DFT results

Sn-site Ge (GeSn) (site 1 of 3) in La2Pd3ZnSn4 (C222, orthorhombic) (1 out of 12) was studied in GGA-PBEsol, where its unit-cell edge length a equals 6.372 Å, its lattice constant b equals 6.370 Å, its c-axis length equals 10.81 Å, its average bond length at the dopant site (4 nearest neighbors) equals 2.527 Å and its atomic volume change ΔΩ/Ω0 equals -1.042 %.

The (110) surface of Sc2RhZn (Fm-3m) (4.6 Å film) was studied in r2SCAN meta-GGA, where its electronic density of states near the Fermi level (within about 0.2 eV) equals 1.005 states/eV per atom.

Ir-site P (PIr) in Ba2IrO4 (I4/mmm, tetragonal) (1 out of 5) was studied in r2SCAN meta-GGA (remark: doubtful: it includes the strain energy of another functional's geometry), where its substitutional energy equals -4.32 eV.

Vanadium-site Mn (Mn_V) (site 2 of 3) in V5Cr (Cmmm, orthorhombic) (20% Mn-doped) was studied in DFT-LDA, where its electronic density of states near the Fermi level (within about 0.4 eV) equals 0.935 states/eV per atom.

Hf4C2AsS (P-6m2, hexagonal) was studied in GGA-PBEsol, where its formation energy equals -1.24 eV per atom.

A neutral Ir-on-Si antisite (IrSi) in BaIrRhSi2 (I-4m2, tetragonal) (supercell size: 25 atoms) was studied in vdW-DF-cx, where its electronic density of states near the Fermi level (within about 0.4 eV) equals 0.432 states/eV per atom.

Within GGA-PBEsol, Zr5NbBC4 (C2/m) is found to have an electronic density of states near the Fermi level (within about 0.4 eV) of 0.330 states/eV per atom and an E_mix (ref. Zr5NbC5 and Zr5NbB5, both C2/m) of -25.41 meV per atom.

Within r2SCAN meta-GGA, O-site As (AsO) in delafossite silver aluminum oxide (R-3m, rhombohedral) (1 out of 14) is found to have a unit-cell edge length a of 2.908 Å, a c-axis length of 19.27 Å, an average bond length at the dopant site (4 nearest neighbors) of 2.441 Å and an atomic volume change ΔΩ/Ω0 of 6.819 %.

Within GGA-PBEsol, W-site Mo (MoW) (site 1 of 2) in W2Ru5Co (Amm2, orthorhombic) (1 out of 8) is found to have an electronic density of states near the Fermi level (within about 0.4 eV) of 0.914 states/eV per atom.

Cr3Pt2Au3 (Cmmm, orthorhombic) was studied in PET-OMat-S (machine-learned potential) (remark: not the ground state), where its bulk elastic modulus equals 144 GPa.

Si3GeS4Se4 (P1, triclinic) was studied in DFT-LDA (remark: doubtful), where its mh* (harmonic average over directions) equals 1.703 m0.

Within EAM (force field), the (010) surface plane of FeCo3Pd3 (Imm2, orthorhombic) (3.5 Å thick film) is found to have a surface energy of 1.87 J/m².

The (001) surface of ZnVO3 (P-1) (19.9 Å film) was studied in r2SCAN+rVV10, where its maximum site-projected spin moment equals 0.803 μ_B.

Nb-site Hf (Hf_Nb) (site 3 of 3) in Nb5V (C2/m, monoclinic) (1 out of 20) was studied in HISS (remark: doubtful: it relaxed to a cell whose proportions differ from the given one's by over 8%), where its electronic density of states near the Fermi level (within about 0.4 eV) equals 1.002 states/eV per atom.

LaCoPb2Si (Fmm2, orthorhombic) was studied in r2SCAN meta-GGA, where its unit-cell edge length a equals 6.600 Å, its lattice constant b equals 6.602 Å, its c-axis length equals 10.55 Å, its mass density equals 9.252 g/cm^3, its mean nearest-neighbor separation equals 2.562 Å and its average distance from Pb to its 2 nearest neighbors equals 2.601 Å.

Within PET-OMat-S (machine-learned potential), Ni8Sn2Sb (Immm, orthorhombic) is found to have a G_VRH of 50.09 GPa, a polycrystalline Young's modulus (Hill) of 135.2 GPa, an isotropic Poisson ratio (VRH) of 0.350, an aggregate compressional wave velocity VP of 4.881 km/s, a polycrystalline transverse sound velocity of 2.346 km/s and a θD^el of 327.8 K.

Within DFT-LDA, Bi4SeS2Te3 (Pm, monoclinic) (remark: doubtful: it includes the strain energy of another functional's geometry) is found to have an E_mix (ref. Bi4Se3Te3 and Bi4S3Te3, both R3m) of 0.208 meV per atom.

Within B1WC, Cs2BaZnCdS4 (Cm) (remark: doubtful: it includes the strain energy of another functional's geometry) is found to have an E_mix (ref. Cs2BaZn2S4 and Cs2BaCd2S4, both C2/m) of 9.264 meV per atom.

Within HSE06 hybrid DFT, the (100) surface plane of Pd7Cu5 (C2/m, monoclinic) (7.2 Å thick film) (remark: doubtful: it includes the strain energy of another functional's geometry) is found to have a surface energy of 1.50 J/m².

The (110) surface of BSi2P (I-42d) (12.3 Å film) was studied in GGA-PBEsol, where its WF equals 4.82 eV.

A neutral Sc-site vacancy (VSc) in Ca2Sc2Sb2P (I4/mmm, tetragonal) (supercell size: 35 atoms) was studied in GGA-PBEsol, where its electronic density of states near the Fermi level (within about 0.4 eV) equals 0.449 states/eV per atom.

Within r2SCAN meta-GGA, a film with its surfaces parallel to the (101) planes of CaCu4Zn2 (approximately 8 Å thick, indexed in the ordered unit cell, with Au on the outermost Cu sites) (remark: doubtful) is found to have an electronic density of states near the Fermi level (within about 0.2 eV) of 0.308 states/eV per atom.

Zr substituting for Hf in Co2HfSi2 (I4/mmm) (1 in 5) was studied in GGA-PBEsol, where its electronic density of states near the Fermi level (within about 0.4 eV) equals 0.553 states/eV per atom.

Sr4CaO5 (I4/m, tetragonal) was studied in rigid-ion Morse (force field), where its C44 equals 30.85 GPa, its isotropic Poisson ratio (VRH) equals 0.268, its aggregate compressional wave velocity VP equals 5.446 km/s, its polycrystalline transverse sound velocity equals 3.064 km/s and its θD^el equals 400.2 K.

A neutral In-on-Ga antisite (site 2 of 3) in In3Ga3Se5Te (P3m1) (48-atom cell, from the pure elements) was studied in DFT-LDA (remark: doubtful: it includes the strain energy of another functional's geometry), where its formation energy E_f equals 0.00 eV.

Within TM, a neutral Mo-on-Pd antisite in MoPd4 (I4/m) (30-atom cell, Mo-rich) (remark: doubtful: it includes the strain energy of another functional's geometry) is found to have a formation energy E_f of 0.45 eV.

Within GGA-PBEsol, Pd5Ni7 (Cmmm, orthorhombic) is found to have a mass density of 10.61 g/cm^3, a mean nearest-neighbor separation of 2.505 Å, a unit-cell edge length a of 5.226 Å, a lattice constant b of 15.75 Å, a c-axis length of 3.588 Å and an average distance from Pd to its 12 nearest neighbors of 2.626 Å.

Within GGA-PBEsol, MgPb4Se5 (C2/m, monoclinic) is found to have a calculated minimum vertical band gap of 0.691 eV.

Within GGA-PBEsol, CaMgF4 (I41md) is found to have a volume per atom of 13.3 Å3/atom.

Ba4AgAuO4F2 (C2/m, monoclinic) was studied in SevenNet-0+D3(BJ) (machine-learned potential), where its G_VRH equals 8.72 GPa, its polycrystalline Young's modulus (Hill) equals 24.62 GPa, its ω_max(Γ) of the simulation cell equals 570.6 cm^-1, its E_mix (ref. Ba2AuO2F and Ba2AgO2F, both R-3m) equals -3.202 meV per atom, its isotropic Poisson ratio (VRH) equals 0.412 and its aggregate compressional wave velocity VP equals 3.196 km/s.

HfTiGe2O8 (Cm) was studied in RS-DDH, where its calculated largest energy gap near the Fermi level equals 5.217 eV and its calculated energy gap between occupied and unoccupied states equals 5.217 eV.

A neutral Mn-on-P antisite (MnP) in MnMoP2 (P63/mmc, hexagonal) (supercell size: 32 atoms) was studied in PBEsol+DMFT, where its long-time d-shell moment in the paramagnet (maximum over sites) equals 2.226 μ_B and its max. d-shell μ_inst equals 2.724 μ_B.